Simulation summary

We ran r2SCAN+rVV10 on orthorhombic Cs₂Pb₂ICl₅ in Amm2, #38 and found that its Cs 5p electron count per atom (filled states) is 6.0, its mean energy of the filled cesium 5p states measured from the valence band edge is -7.84 eV, its Pb 6s electron count per atom (filled states) is 1.9, its mean energy of the filled lead 6s states measured from the valence band edge is -6.87 eV, its Pb 6p electron count per atom (filled states) is 1.3 and its I 5p electron count per atom (filled states) is 5.5.
We ran r2SCAN+rVV10 on monoclinic YIn₃Se₆ in P2₁/m, #11 and found that its Y 4d electron count per atom (filled states) is 1.8, its In 5s electron count per atom (filled states) is 1.0, its mean energy of the filled indium 5s states measured from the valence band edge is -5.95 eV, its In 5p electron count per atom (filled states) is 1.6, its Se 4p electron count per atom (filled states) is 4.6 and its mean energy of the filled selenium 4p states measured from the valence band edge is -2.40 eV.
When Cr21Fe2C6 in Fm-3m is calculated with r²SCAN, the Cr 3d electron count per atom (filled states) is 5.1, the barycentre of the filled part of the Cr 3d band referenced to the Fermi energy is -2.41 eV, the Fe 3d electron count per atom (filled states) is 6.5, the barycentre of the filled part of the Fe 3d band referenced to the Fermi energy is -3.41 eV, the C 2p electron count per atom (filled states) is 3.4 and the barycentre of the filled part of the C 2p band referenced to the Fermi energy is -5.17 eV.
When LaCe2AcN4 in P2/m is calculated with r²SCAN, the La 5d electron count per atom (filled states) is 1.5, the barycentre of the filled part of the La 5d band referenced to the Fermi energy is -2.41 eV, the La 4f electron count per atom (filled states) is 0.2, the barycentre of the filled part of the La 4f band referenced to the Fermi energy is -2.29 eV, the Ce 5d electron count per atom (filled states) is 1.6 and the barycentre of the filled part of the Ce 5d band referenced to the Fermi energy is -2.68 eV.